Computed values

ε-bismuth oxide (Pccn), -1.5% biaxial strain in the (100) plane; r2SCAN+D3(BJ); mean electronic relative permittivity: 5.161; long-wavelength refractive index (mean over directions): 2.272 [experimental value: unstrained Bi2O3 (P21/c): refractive index = 2.45 (at 589 nm)]